Computed values

tetragonal ordered PbSe$_{0.25}$S$_{0.25}$Te$_{0.5}$ (P4/mmm) by r2SCAN+rVV10+SOC (remark: doubtful: it includes the strain energy of another functional's geometry) → Pb$_2$SeTe–Pb$_2$STe mixing energy (P4/mmm endmembers as reference) 1.709 meV/atom